Computed values

Crystal	Case	Functional	Remark	Projectile kinetic energy at 25.7 fs [eV]	Projectile kinetic energy at 33.2 fs [eV]	Projectile kinetic energy at 56.8 fs [eV]	Projectile kinetic energy at 114.6 fs [eV]	Projectile kinetic energy at 142.3 fs [eV]	Projectile kinetic energy at 225.9 fs [eV]
fluorinated monoclinic HfO2(-111) with 18.3 × 10¹⁴ F atoms/cm²	one impact of a neutral 25 eV F atom, incident along the normal, aimed at a point 0.1 Å from the highest Hf atom, on a line that passes 0.54 Å from F 1.8 Å above the top and 0.10 Å from Hf at the top, slab at 0 K, depths below the host's highest atom, negative above it	r²SCAN molecular dynamics	one trajectory, not a mean	9.41	6.47	1.99	0.45	0.54	0.15